Computed values

According to r2SCAN+rVV10, the Ba3Pt4Sb4 (017) surface in Immm has a work function of 3.70 eV. According to DFT-r2SCAN, the Fe2HfAl (110) surface in Fm-3m has a work function of 4.41 eV. At the DFT-r2SCAN level, the LuRuB2 (210) surface in Pnma shows a work function of 4.19 eV. At the DFT-r2SCAN level, the Ti3S (112) surface in Cmcm shows a work function of 3.76 eV.